UAl4 (Imma): calculated and measured properties

Density: lab: 6 g/cm³ (293 K); 6.06 g/cm³ (orthorhombic); 6.2 g/cm³ (theoretical density) | calculated: DFT-PBE 6.11 g/cm³; DFT-r2SCAN 6.04 g/cm³
Formation energy: lab: -129.7 kJ/mol, or -0.2689 eV/atom (formation enthalpy) | calculated: DFT-PBE -0.114 eV/atom; DFT-r2SCAN -0.229 eV/atom